Computed values

trigonal W3Cr3C2N4 (P3m1, #156) by r²SCAN -> crystallographic density D_x 11.30 g/cc, nearest-neighbor distance averaged over all atoms 2.097 Å, lattice parameter a 2.906 Å, c-axis lattice parameter 15.82 Å, mean distance d_avg of the 6 nearest atoms from the W site 2.191 Å
rhombohedral EuOH (R-3m, #166) by PBEsol -> crystallographic density D_x 7.080 g/cc, nearest-neighbor distance averaged over all atoms 2.301 Å, lattice parameter a 3.823 Å, c-axis lattice parameter 18.79 Å, mean distance d_avg of the 10 nearest atoms from the H site 2.551 Å
MnPd2Sn (Fm-3m) by PBEsol -> crystallographic density D_x 10.16 g/cc, nearest-neighbor distance averaged over all atoms 2.737 Å, lattice parameter a 6.321 Å, mean distance d_avg of the 12 nearest atoms from the Sn site 2.878 Å; vs measured: a = 6.38 Å (L21, 298 K)
orthorhombic ordered Cd0.25Hg0.25Zn0.5Te (Amm2, #38), Cm ordering, 46% unlike pairs by HSE06 -> crystallographic density D_x 6.178 g/cc, nearest-neighbor distance averaged over all atoms 2.716 Å, lattice parameter a 8.976 Å, b-axis length 8.989 Å, c-axis lattice parameter 12.71 Å
tetragonal Ni5Ag4 (I4/mmm, #139) by r²SCAN -> crystallographic density D_x 9.862 g/cc, nearest-neighbor distance averaged over all atoms 2.505 Å, lattice parameter a 7.995 Å, c-axis lattice parameter 3.819 Å, mean distance d_avg of the 12 nearest atoms from the Ni site 2.645 Å
tetragonal Au5Zn4Pb (P4/mmm, #123) by r²SCAN -> crystallographic density D_x 13.94 g/cc, nearest-neighbor distance averaged over all atoms 2.759 Å, lattice parameter a 3.210 Å, c-axis lattice parameter 16.80 Å, mean distance d_avg of the 14 nearest atoms from the Pb site 3.334 Å
orthorhombic AlAg (Pmma, #51) by r²SCAN -> crystallographic density D_x 6.878 g/cc, nearest-neighbor distance averaged over all atoms 2.814 Å, lattice parameter a 4.692 Å, b-axis length 2.848 Å, c-axis lattice parameter 4.874 Å, mean distance d_avg of the 12 nearest atoms from the Al site 2.844 Å
PbV2O6 (P-31m) by HSE06 -> crystallographic density D_x 5.889 g/cc, nearest-neighbor distance averaged over all atoms 1.932 Å, lattice parameter a 4.963 Å, c-axis lattice parameter 5.354 Å, mean distance d_avg of the 6 nearest atoms from the Pb site 2.544 Å; vs measured: PbV2O6 (Pnma): density 5.88 g/cm³
NbZn2 (I4/mmm) by PBEsol -> crystallographic density D_x 8.326 g/cc, nearest-neighbor distance averaged over all atoms 2.663 Å, lattice parameter a 2.847 Å, c-axis lattice parameter 11.01 Å, mean distance d_avg of the 12 nearest atoms from the Zn site 2.745 Å
trigonal CrMoSi2C4 (P3m1, #156) by PBEsol -> crystallographic density D_x 4.771 g/cc, nearest-neighbor distance averaged over all atoms 1.905 Å, lattice parameter a 3.124 Å, c-axis lattice parameter 20.77 Å, mean distance d_avg of the 4 nearest atoms from the Cr site 1.896 Å
orthorhombic TiNb6Al (Amm2, #38) by r²SCAN -> crystallographic density D_x 7.436 g/cc, nearest-neighbor distance averaged over all atoms 2.811 Å, lattice parameter a 3.348 Å, b-axis length 9.141 Å, c-axis lattice parameter 9.227 Å, mean distance d_avg of the 14 nearest atoms from the Al site 3.048 Å
tetragonal Co4PtCu4 (I4/mmm, #139) by PBEsol -> crystallographic density D_x 11.06 g/cc, nearest-neighbor distance averaged over all atoms 2.423 Å, lattice parameter a 7.614 Å, c-axis lattice parameter 3.546 Å, mean distance d_avg of the 12 nearest atoms from the Cu site 2.544 Å
YInN2 (C2/m) by r²SCAN -> crystallographic density D_x 7.023 g/cc, nearest-neighbor distance averaged over all atoms 2.333 Å, lattice parameter a 5.774 Å, b-axis length 10.28 Å, c-axis lattice parameter 5.826 Å, angle between the a and c axes of the conventional cell 108.1 deg
monoclinic ordered HgSnP1.5Sb0.5 (C2, #5) by r²SCAN -> crystallographic density D_x 6.418 g/cc, nearest-neighbor distance averaged over all atoms 2.578 Å, lattice parameter a 13.36 Å, b-axis length 6.061 Å, c-axis lattice parameter 6.094 Å, angle between the a and c axes of the conventional cell 116.5 deg
monoclinic C3H9ISn (P2_1/m, #11) by r2SCAN+D3(BJ) -> crystallographic density D_x 2.550 g/cc, nearest-neighbor distance averaged over all atoms 1.284 Å, lattice parameter a 6.709 Å, b-axis length 8.253 Å, c-axis lattice parameter 6.869 Å, angle between the a and c axes of the conventional cell 95.37 deg
tetragonal MnGe2 (P4/mmm, #123), alternating spin-up and spin-down (110) planes by PBEsol -> crystallographic density D_x 7.685 g/cc, nearest-neighbor distance averaged over all atoms 2.469 Å
rhombohedral Y8InSb3Te4 (R-3m, #166) by r²SCAN -> crystallographic density D_x 5.909 g/cc, nearest-neighbor distance averaged over all atoms 3.060 Å, lattice parameter a 8.771 Å, c-axis lattice parameter 21.53 Å, mean distance d_avg of the 6 nearest atoms from the In site 3.012 Å
C4H3RuO4P (Cc) by HSE06+D3 -> crystallographic density D_x 2.124 g/cc, nearest-neighbor distance averaged over all atoms 1.285 Å, lattice parameter a 12.13 Å, b-axis length 7.113 Å, c-axis lattice parameter 9.369 Å, angle between the a and c axes of the conventional cell 107.1 deg
orthorhombic ScCoAlGa (Cmc2_1, #36) by PBEsol -> crystallographic density D_x 5.478 g/cc, nearest-neighbor distance averaged over all atoms 2.454 Å, lattice parameter a 3.931 Å, b-axis length 9.239 Å, c-axis lattice parameter 6.697 Å, mean distance d_avg of the 13 nearest atoms from the Sc site 2.935 Å
cubic AsTe (Fm-3m, #225), +0.5% uniaxial deformation along [001] by r²SCAN -> crystallographic density D_x 6.518 g/cc, nearest-neighbor distance averaged over all atoms 2.949 Å, minimum distance from As to its nearest neighbors 2.949 Å, distance from As to its farthest first-shell neighbor 2.967 Å, mean lateral strain ε_lat -0.094 %
tetragonal LaTa2Fe3 (P4/mmm, #123), alternating spin-up and spin-down (100) planes by PBEsol -> crystallographic density D_x 11.86 g/cc, nearest-neighbor distance averaged over all atoms 2.611 Å
monoclinic SrSb4 (P2_1/c, #14) by PBEsol -> crystallographic density D_x 4.977 g/cc, nearest-neighbor distance averaged over all atoms 2.901 Å, lattice parameter a 6.302 Å, b-axis length 6.246 Å, c-axis lattice parameter 9.787 Å, angle between the a and c axes of the conventional cell 95.46 deg
cubic SnSTe (F-43m, #216) by r²SCAN -> crystallographic density D_x 5.252 g/cc, nearest-neighbor distance averaged over all atoms 2.719 Å, lattice parameter a 11.21 Å, mean distance d_avg of the 3 nearest atoms from the Sn site 2.602 Å
MgZrO3 (P4mm) by r²SCAN -> crystallographic density D_x 3.842 g/cc, nearest-neighbor distance averaged over all atoms 2.010 Å, lattice parameter a 3.928 Å, c-axis lattice parameter 4.580 Å, mean distance d_avg of the 5 nearest atoms from the Zr site 2.034 Å